Calculated properties

compound  theory  remark  ΔE of reaction with adsorbates at infinite separation [eV]
decomposition step of surface-bound cyclic CH(CH$_{2}$CH$_{3}$)CH$_{2}$CH$_{2}$CH$_{2}$CH$_{2}$CH$_{2}$ to cyclic C(CH$_{2}$CH$_{3}$)CH$_{2}$CH$_{2}$CH$_{2}$CH$_{2}$CH$_{2}$ plus adsorbed H on Mo(321)  rev-vdW-DF2  not checked against measurements  -0.47
surface step SiF* + H* → HF* + Si* over Si-terminated Mo$_{3}$Si(110)  r2SCAN+rVV10//rev-vdW-DF2  not checked against measurements  1.06